Relaxed structures from a DFT study of TaBr adsorbed on Al-terminated Al3Ta(110) precovered with 9.3 C per nm²

They can include metastable forms and reference structures, such as a clean host or a free molecule. Learned potentials proposed many of the starting structures, and made any amorphous part.

A slab (Al66BrC13Ta19), relaxed in rev-vdW-DF2 with the first 48 atoms held:
99
Lattice="10.8783 0 0 -2.7196 12.8247 0 0 0 25" pbc="T T F"
Al 1.36 2.138 6
Al 4.079 2.138 6
Al 6.799 2.138 6
Al 9.518 2.138 6
Al -1.36 6.412 6
Al 1.36 6.412 6
Al 4.079 6.412 6
Al 6.799 6.412 6
Al -1.36 10.687 6
Al 1.36 10.687 6
Al 4.079 10.687 6
Al 6.799 10.687 6
Al 0 0 7.36
Ta 2.72 0 7.36
Al 5.439 0 7.36
Ta 8.159 0 7.36
Ta 0 4.275 7.36
Al 2.72 4.275 7.36
Ta 5.439 4.275 7.36
Al 8.159 4.275 7.36
Al 0 8.55 7.36
Ta 2.72 8.55 7.36
Al 5.439 8.55 7.36
Ta 8.159 8.55 7.36
Al 1.36 2.138 8.72
Al 4.079 2.138 8.72
Al 6.799 2.138 8.72
Al 9.518 2.138 8.72
Al -1.36 6.412 8.72
Al 1.36 6.412 8.72
Al 4.079 6.412 8.72
Al 6.799 6.412 8.72
Al -1.36 10.687 8.72
Al 1.36 10.687 8.72
Al 4.079 10.687 8.72
Al 6.799 10.687 8.72
Ta 0 0 10.079
Al 2.72 0 10.079
Ta 5.439 0 10.079
Al 8.159 0 10.079
Al 0 4.275 10.079
Ta 2.72 4.275 10.079
Al 5.439 4.275 10.079
Ta 8.159 4.275 10.079
Ta 0 8.55 10.079
Al 2.72 8.55 10.079
Ta 5.439 8.55 10.079
Al 8.159 8.55 10.079
Al -1.273 10.673 11.349
Al 1.414 10.661 11.29
Al 6.748 2.15 11.41
Al 9.468 2.131 11.367
Al -1.306 6.334 11.395
Al 4.15 6.455 11.384
Al 4.175 10.617 11.39
Al 1.301 2.043 11.547
Al 4.063 2.134 11.459
Al 6.85 6.484 11.489
Al 6.938 10.773 11.497
Al 1.372 6.495 11.594
Ta 8.074 0.051 12.726
Ta 0.055 12.658 12.737
Ta -0.115 4.153 12.762
Ta 5.386 4.415 12.791
Ta 8.559 8.461 12.837
Al 8.05 3.972 12.905
Al 0.465 8.823 12.884
Al 5.665 8.925 12.884
Al 2.691 4.019 12.985
Al 2.704 12.228 13.059
C 2.029 7.625 13.292
C 1.278 10.679 13.351
C 4.358 11.125 13.474
C 7.253 10.059 13.557
C 1.206 2.523 13.681
Al 5.722 1.925 13.882
Ta 3.115 9.444 13.999
Al -1.822 10.849 13.978
Al 0.252 0.726 14.061
Al 3.528 6.577 14.132
C -0.913 7.901 14.147
C 4.304 0.584 14.215
Al 8.962 6.085 14.22
Al 6.237 6.854 14.201
C 7.188 5.173 14.342
C 9.249 0.279 14.454
Al 0.806 6.558 14.49
C 4.717 8.132 14.499
Al 6.059 11.162 14.638
Al 8.376 1.993 14.745
C -0.397 4.946 14.694
C -0.987 12.408 14.796
Al 2.72 1.466 15.02
Al 0.944 11.666 15.124
C 2.484 5.27 15.175
Ta 1.098 3.823 15.42
Al 4.039 3.968 15.376
Al 6.609 3.796 15.627
Br 0.391 2.917 17.638

A slab (Al66BrC13Ta19), relaxed in rev-vdW-DF2 with the first 48 atoms held:
99
Lattice="10.8783 0 0 -2.7196 12.8247 0 0 0 25" pbc="T T F"
Al 1.36 2.138 6
Al 4.079 2.138 6
Al 6.799 2.138 6
Al 9.518 2.138 6
Al -1.36 6.412 6
Al 1.36 6.412 6
Al 4.079 6.412 6
Al 6.799 6.412 6
Al -1.36 10.687 6
Al 1.36 10.687 6
Al 4.079 10.687 6
Al 6.799 10.687 6
Al 0 0 7.36
Ta 2.72 0 7.36
Al 5.439 0 7.36
Ta 8.159 0 7.36
Ta 0 4.275 7.36
Al 2.72 4.275 7.36
Ta 5.439 4.275 7.36
Al 8.159 4.275 7.36
Al 0 8.55 7.36
Ta 2.72 8.55 7.36
Al 5.439 8.55 7.36
Ta 8.159 8.55 7.36
Al 1.36 2.138 8.72
Al 4.079 2.138 8.72
Al 6.799 2.138 8.72
Al 9.518 2.138 8.72
Al -1.36 6.412 8.72
Al 1.36 6.412 8.72
Al 4.079 6.412 8.72
Al 6.799 6.412 8.72
Al -1.36 10.687 8.72
Al 1.36 10.687 8.72
Al 4.079 10.687 8.72
Al 6.799 10.687 8.72
Ta 0 0 10.079
Al 2.72 0 10.079
Ta 5.439 0 10.079
Al 8.159 0 10.079
Al 0 4.275 10.079
Ta 2.72 4.275 10.079
Al 5.439 4.275 10.079
Ta 8.159 4.275 10.079
Ta 0 8.55 10.079
Al 2.72 8.55 10.079
Ta 5.439 8.55 10.079
Al 8.159 8.55 10.079
Al 9.453 2.109 11.247
Al 1.289 2.135 11.272
Al 3.979 2.128 11.271
Al 6.695 2.16 11.255
Al 1.416 6.367 11.426
Al -1.304 10.716 11.382
Al 4.041 10.671 11.437
Al -1.301 6.376 11.507
Al 4.085 6.376 11.491
Al 6.856 10.799 11.526
Al 6.833 6.386 11.607
Al 1.388 10.749 11.613
Ta 2.545 0.246 12.748
Ta 7.942 0.285 12.774
Ta -0.101 3.998 12.775
Ta 5.377 4.121 12.819
Ta 8.362 8.6 12.812
Al 8.065 3.744 12.874
Al 2.561 3.935 12.88
Ta 2.748 8.424 12.923
Al 10.78 0.458 12.988
Al 5.28 0.591 13.021
Al 0.085 8.598 12.951
Al 5.664 9.041 13.07
C 5.369 11.002 13.062
C 1.223 2.209 13.38
C 6.674 2.219 13.364
C 6.951 5.321 13.519
C -1.071 6.969 13.567
Al -1.42 10.854 13.994
Al 0.771 6.282 14.054
C 7.629 9.903 14.164
Al 3.775 11.309 14.204
C 3.942 3.885 14.409
Al 3.735 6.028 14.429
C 4.753 7.845 14.368
C 9.42 3.683 14.48
Al 8.752 5.611 14.534
Al 6.545 7.005 14.515
C 9.439 0.632 14.559
C 3.995 0.741 14.623
C 2.343 10.108 14.701
Al 6.586 11.472 14.749
Al 0.993 11.562 14.745
Al 8.041 2.103 15.026
Al 2.6 2.208 14.989
Al -0.109 2.204 15.051
Al 5.348 2.296 15.074
C 2.156 7.064 15.105
Ta 3.319 8.607 15.598
Br 5.117 10.862 16.696

A slab (Al66BrC13Ta19), relaxed in rev-vdW-DF2 with the first 48 atoms held:
99
Lattice="10.8783 0 0 -2.7196 12.8247 0 0 0 25" pbc="T T F"
Al 1.36 2.138 6
Al 4.079 2.138 6
Al 6.799 2.138 6
Al 9.518 2.138 6
Al -1.36 6.412 6
Al 1.36 6.412 6
Al 4.079 6.412 6
Al 6.799 6.412 6
Al -1.36 10.687 6
Al 1.36 10.687 6
Al 4.079 10.687 6
Al 6.799 10.687 6
Al 0 0 7.36
Ta 2.72 0 7.36
Al 5.439 0 7.36
Ta 8.159 0 7.36
Ta 0 4.275 7.36
Al 2.72 4.275 7.36
Ta 5.439 4.275 7.36
Al 8.159 4.275 7.36
Al 0 8.55 7.36
Ta 2.72 8.55 7.36
Al 5.439 8.55 7.36
Ta 8.159 8.55 7.36
Al 1.36 2.138 8.72
Al 4.079 2.138 8.72
Al 6.799 2.138 8.72
Al 9.518 2.138 8.72
Al -1.36 6.412 8.72
Al 1.36 6.412 8.72
Al 4.079 6.412 8.72
Al 6.799 6.412 8.72
Al -1.36 10.687 8.72
Al 1.36 10.687 8.72
Al 4.079 10.687 8.72
Al 6.799 10.687 8.72
Ta 0 0 10.079
Al 2.72 0 10.079
Ta 5.439 0 10.079
Al 8.159 0 10.079
Al 0 4.275 10.079
Ta 2.72 4.275 10.079
Al 5.439 4.275 10.079
Ta 8.159 4.275 10.079
Ta 0 8.55 10.079
Al 2.72 8.55 10.079
Ta 5.439 8.55 10.079
Al 8.159 8.55 10.079
Al -1.264 10.68 11.326
Al 1.421 10.652 11.292
Al 9.469 2.131 11.412
Al -1.3 6.392 11.43
Al 4.154 6.455 11.383
Al 4.137 10.624 11.351
Al 6.908 10.676 11.352
Al 4.058 2.141 11.476
Al 6.786 2.116 11.486
Al 6.855 6.525 11.482
Al 1.364 6.533 11.622
Al 1.28 2.036 11.655
Ta 0.082 12.627 12.726
Ta 5.516 12.709 12.666
Ta -0.136 4.202 12.789
Al 8.062 4.2 12.823
Ta 5.415 4.423 12.773
Ta 8.485 8.589 12.87
Al 0.401 8.878 12.918
Al 5.553 9.052 12.902
Al 2.705 4.129 13.008
Al 2.755 12.248 13.049
C 1.979 7.695 13.318
C 1.257 10.722 13.349
C 7.181 10.134 13.547
C 4.353 11.095 13.477
Al -2.465 11.72 13.544
C 1.174 2.639 13.726
Al 5.689 1.983 13.957
Ta 3.024 9.507 14.041
Al 3.502 6.67 14.109
C -0.967 7.956 14.138
Al 6.221 6.936 14.168
C 4.425 0.532 14.275
Al 8.462 1.999 14.298
C 7.176 5.263 14.34
Al 8.964 6.171 14.272
C 9.458 0.212 14.369
Al 0.745 6.661 14.509
C 4.694 8.186 14.495
C -0.973 12.593 14.696
Al 2.879 1.615 14.814
C -0.4 5.035 14.776
Al 5.953 11.115 14.806
Al 0.276 1.046 14.972
C 2.562 5.3 15.112
Al 0.867 11.688 15.129
Ta 1.126 3.907 15.377
Al 4.079 3.963 15.416
Al 6.73 3.794 15.571
Br 0.064 2.245 17.188

A slab (Al66C13Ta18), relaxed in rev-vdW-DF2 with the first 48 atoms held:
97
Lattice="10.8783 0 0 -2.7196 12.8247 0 0 0 25" pbc="T T F"
Al 1.36 2.138 6
Al 4.079 2.138 6
Al 6.799 2.138 6
Al 9.518 2.138 6
Al -1.36 6.412 6
Al 1.36 6.412 6
Al 4.079 6.412 6
Al 6.799 6.412 6
Al -1.36 10.687 6
Al 1.36 10.687 6
Al 4.079 10.687 6
Al 6.799 10.687 6
Al 0 0 7.36
Ta 2.72 0 7.36
Al 5.439 0 7.36
Ta 8.159 0 7.36
Ta 0 4.275 7.36
Al 2.72 4.275 7.36
Ta 5.439 4.275 7.36
Al 8.159 4.275 7.36
Al 0 8.55 7.36
Ta 2.72 8.55 7.36
Al 5.439 8.55 7.36
Ta 8.159 8.55 7.36
Al 1.36 2.138 8.72
Al 4.079 2.138 8.72
Al 6.799 2.138 8.72
Al 9.518 2.138 8.72
Al -1.36 6.412 8.72
Al 1.36 6.412 8.72
Al 4.079 6.412 8.72
Al 6.799 6.412 8.72
Al -1.36 10.687 8.72
Al 1.36 10.687 8.72
Al 4.079 10.687 8.72
Al 6.799 10.687 8.72
Ta 0 0 10.079
Al 2.72 0 10.079
Ta 5.439 0 10.079
Al 8.159 0 10.079
Al 0 4.275 10.079
Ta 2.72 4.275 10.079
Al 5.439 4.275 10.079
Ta 8.159 4.275 10.079
Ta 0 8.55 10.079
Al 2.72 8.55 10.079
Ta 5.439 8.55 10.079
Al 8.159 8.55 10.079
Al 4.135 6.421 11.273
Al 1.357 10.602 11.331
Al 1.326 1.996 11.445
Al 9.461 2.121 11.412
Al 4.116 2.152 11.427
Al -1.313 6.352 11.419
Al 4.149 10.634 11.36
Al -1.304 10.729 11.372
Al 6.812 2.192 11.462
Al 6.814 6.514 11.491
Al 6.935 10.794 11.452
Al 1.388 6.514 11.664
Ta 8.118 0.002 12.691
Ta 8.423 8.595 12.735
Ta 5.317 4.482 12.837
Ta 0.069 12.719 12.75
Ta -0.089 4.122 12.948
Al 8.056 4.409 12.915
Al 5.593 9.037 12.874
Al 2.716 12.209 13.018
Al 2.654 3.726 13.065
Al 0.463 8.736 13.109
C 1.335 10.604 13.366
C 1.508 2.057 13.508
C 2.002 7.535 13.487
C 7.238 10.138 13.543
C 4.353 11.119 13.505
Al 5.733 1.938 13.883
Al 3.79 6.739 13.871
Al 0.331 0.554 14.104
Ta 3.122 9.492 14.103
C 4.36 0.539 14.215
Al 8.749 2.191 14.341
Al 6.41 7.077 14.291
C -1.196 8.508 14.284
C 9.293 0.291 14.382
Al 9.2 6.433 14.406
C 3.397 4.941 14.499
Al 1.563 5.838 14.502
C 4.811 8.238 14.538
Al -1.79 10.475 14.475
C -0.227 5.141 14.62
C 7.336 5.421 14.553
Al 6.041 11.202 14.713
C -0.933 12.214 14.821
Al 2.727 1.379 15.06
Al 1.023 11.619 15.101
Al 6.86 3.767 15.491
Al 4.172 3.593 15.667
